In₂Ba₆OF (space group Fm3̄m) / r²SCAN+rVV10 / Ba 5p PDOS per atom integrated over occupied states 5.9 / band center ε_5p − EF of occupied Ba states -14.27 eV / In 5s PDOS per atom integrated over occupied states 1.6 / band center ε_5s − EF of occupied In states -4.62 eV / In 5p PDOS per atom integrated over occupied states 3.4 / band center ε_5p − EF of occupied In states -0.57 eV
Pt₂MnTe₆ (space group C2/m) / r²SCAN+rVV10 / Te 5p PDOS per atom integrated over occupied states 4.2 / band center ε_5p − EF of occupied Te states -3.24 eV